DFT results

Formula, Symmetry, Functional, Average DOS within approximately ±0.4 eV of the Fermi level [states/eV per atom]
Mg3Y4Sn, #166, r²SCAN, 0.711